Calculated properties

## monoclinic CdAsP [#5]
SCAN results
density of states within about 0.2 eV of the Fermi energy: 0.278 states/eV per atom

## rhombohedral lanthanum molybdenum tungsten nitride (La2MoWN6) [#146]
DFT-PBEsol results
calculated lowest direct band-gap energy E_dir: 1.233 eV

## Rb3ErV2O8 [P-3m1], +2.4% biaxial strain in the (11-20) plane, other dimensions held
DFT-r2SCAN results
remark: not the ground state
maximum atom-resolved spin moment: 2.927 μB

## Ba2IrO4 [I4/mmm], +2% biaxial strain in the (001) plane
PET-OMat-S (machine-learned potential) results
cell volume per atom: 16.3 A^3/atom

## cubic SiC2N4 [#224], +3% biaxial strain parallel to (001), zero out-of-plane strain
CHGNet 0.3.0 (machine-learned potential) results
E_strained − E_unstrained: 19.28 meV atom⁻¹
average in-plane stress (tensile positive): 4.548 GPa

## K3Ca2F7 [I4/mmm]
DD-RSH-CAM results
calculated energy gap: 12.41 eV

## monoclinic SnGe4Si7 [#8]
GW (G₀W₀@PBE) results
remark: doubtful
calculated lowest direct band-gap energy E_dir: 0.747 eV

## tetragonal Pd-Pt-Ni compound Pd2PtNi9 [#123], lattice fixed to that of Fe2PtNi9
DFT-PBEsol results
mean nearest-neighbour (NN) spacing: 2.490 Å
mean distance d_avg of the 12 nearest atoms from the Pd site: 2.492 Å